Computed values

At the RPBE level, a C dangling bond (backed by three Si) near the interface of SiO2 on the polar faces of 4H-SiC (0.8 Å into the 4H-SiC from interface 2, the C face, (000-1), of 4H-SiC against SiO2, total charge 0, reaction: C-F + H2O → C-OH + HF) (remark: one path at one site in one model; an end point may not be fully relaxed; not checked against measurements) shows a TS energy vs. isolated neutral passivated site + H2O(g) of 4.46 eV and an E_FS relative to isolated neutral passivated site + H2O(g) of 0.29 eV.
At the harmonic transition-state theory on RPBE//rev-vdW-DF2 level, the reaction H2O* + F* → HF* + OH* on Cu(111) (remark: a lower minimum lies just before the saddle) shows a lg(k_f/s⁻¹) at 200 °C, site-normalised, unit coverages of 11.0, a lg(k_f/s⁻¹) at 300 °C, site-normalised, unit coverages of 11.3 and a lg(k_f/s⁻¹) at 400 °C, site-normalised, unit coverages of 11.5.
According to r2SCAN, an In atom (bonded to 5 O and 1 H; to 6 O without the defect; 2.42 Å from the defect) at an O vacancy holding two H (charge +2; as one H on metal and a hydroxyl; the missing O was bonded to 1 In and 3 Zn; nearest metals Zn at 1.9 Å, Zn at 1.9 Å, In at 2.4 Å, Zn at 2.5 Å and Zn at 3.0 Å) in amorphous In-Zn oxide (In:Zn = 1:3) (remark: such values missed their lab check, which had only other elements; a learned potential made the glass; the sign means little, as η is near 1) has a ¹¹⁵In NMR quadrupolar coupling parameter C_Q of -209 MHz and an asymmetry parameter η of the electric field gradient tensor of 1.
According to r²SCAN+rVV10, the monoclinic P21/c phase of HfO2 with 3.12% uncompensated vacancies on the O sublattice (in-plane lattice fixed to that of the (111)-oriented polar phase under 0% biaxial strain, own lowest-energy orientation, Hf32O62 supercell) (remark: the monoclinic phase is strongly distorted) has a Bader charge of Hf (average) of 2.65 e and a Bader charge of O (average) of -1.37 e.
At the RPBE on rescaled rev-vdW-DF2 geometries level, I in place of one Al atom 5.4 Å below the Al-terminated Al3Ti(110) surface (remark: the same calculation in rev-vdW-DF2 missed its lab check on pure metals) shows an I_Al defect formation energy with chemical potentials fixed by gas-phase HI minus ½ H2 for I and the elemental solid for Al of 2.49 eV.
At the ωB97X-D3(BJ) level, gaseous SnEt2Cl (name: chlorodiethyltin) shows a Sn–C interatomic distance (central atom to ligand) of 2.161 Å, an internuclear separation R(Sn–Cl) of 2.362 Å, a θ_C-Sn-C of 112 ° and a C–Sn–Cl angle of 102 °.
At the PBEsol + Boltzmann transport with a constant mean free path level, Ta3Ni2Si (Fd-3m) (r2SCAN-relaxed structure) (remark: not checked against measurements) shows an orbital MR (B ⊥ I, Bλ = 100 T nm, three-axis average) of 7.0 %, an orbital MR (B ⊥ I, Bλ = 1000 T nm, three-axis average) of 120 %, a longitudinal orbital MR (three-axis average, field × mean free path = 100 T nm) of 3.6 % and a longitudinal orbital MR (three-axis average, field × mean free path = 1000 T nm) of 36 %.
According to r²SCAN with spin–orbit coupling + Boltzmann transport with a constant mean free path, B2 RuAl (Pm-3m) (r2SCAN-relaxed structure) (remark: the same calculation in r2SCAN missed its lab check) has a 295 K ordinary Hall coeff. (low field, − for electrons, + for holes) of 1.40 ×10⁻¹⁰ m³/C.
According to r2SCAN, Cl replacing Ni at the Σ9 (221) symmetric tilt boundary about [1-10] in CsCl-type NiAl (Ni-site substitution, d = 1.3 Å from the GB plane, GB area per solute 0.74 nm²) (remark: not checked against measurements) has a solute binding energy relative to a substitutional site in bulk NiAl, negative if bound of -1.26 eV.
According to DD-PBE0 on HSE06 geometries, a La atom occupying a Hf lattice site (La_Hf) in HfZrO4 (Pc) (polar orthorhombic phase, Hf and Zr in alternate (001) planes, charge +2, spin 3/2, about C1 symmetry, nucleus: Hf with 7 O at 2.01 to 2.20 Å, 2.19 Å from the atom with the most spin) (remark: a lower, rearranged state exists; the defect's images may have set the spin's place; the isotropic part lacks core polarization) has an isotropic component of the ¹⁷⁷Hf hyperfine tensor of -10.1 MHz and a ¹⁷⁷Hf anisotropic hyperfine parameter b (A∥ = a + 2b) of -0.23 MHz.
According to ωB97M-V//ωB97X-D3(BJ), the gas-phase dissociation As(OH)⁺ → As + OH⁺ (remark: not checked against measurements) has a dissociation energy D_0 of 7.89 eV.
At the r²SCAN+rVV10 level, one Hf atom on free-standing pristine monolayer 1T-HfS2 (where it lands) shows a net atomic charge of Hf from Bader analysis of 1.54 e, an atomic moment of hafnium by Hirshfeld analysis of 0.72 μ_B, a net spin moment of 2 μ_B, a closest Hf–S distance of 2.38 Å and a smallest Hf···Hf distance of 3.14 Å.
At the HSE06 ΔSCF on r²SCAN+rVV10 geometries level, an F atom (bonded to Cl; accepting an H bond from N; one of 3 alike) of intact adsorbed ClF3 on NH2- and NH-covered beta-phase Si3N4(0001) (6.0 and 6.0 per nm², respectively) (at a coverage of 0.67/nm²) (remark: not checked against measurements; at best metastable, as a reacted form is lower; less sure, as electrons probably drifted into a level that the hole pulls down) shows a shift in fluorine 1s binding energy from that of fluorine bonded to chlorine at a distance of 1.61 Å in ClF3 vapour of -6.97 eV.
At the HSE06 level, CaRh2B2 (Fddd) (structure optimized with r2SCAN, axes chosen so that c > b > a) shows an average Fermi velocity of 5.26 ×10⁵ m/s.
At the r²SCAN on r²SCAN+rVV10 geometries level, the adsorbed product of the step O-H* + O-SiMe2(NMe2)* → (O)2SiMe2* + HNMe2 (earlier: SiMe2(NMe2)2 binds at O-H and loses NMe2 as HNMe2) on a-SiO2 with OH coverage of 4.1 nm⁻² (at a coverage of 0.69/nm²) (remark: one small patch, and a learned potential made the glass; the surface is metastable, as it has a lower form; the product may have lower forms) shows a vacuum-level shift upon adsorption (vs. the adsorbate-free surface) of -0.29 eV.
At the B2GP-PLYP-D3(BJ)//ωB97X-D3(BJ) level, gaseous RuOF4 (name: tetrafluorooxoruthenium) (remark: not checked against measurements; spin-contaminated) shows a vertical IE of 12.18 eV and an adiabatic ionisation energy of 12.10 eV.